Calculated properties

Formula & Symmetry & Functional & AFQMC atomization energy per atom [eV atom⁻¹] & Correlation fraction of the cohesive energy (E$_{coh}$^corr/E$_{coh}$) [%] \\
\hline
SrAgP & P63/mmc & AFQMC on cohesion (with the RPA's size correction) & 3.44 & 50 \\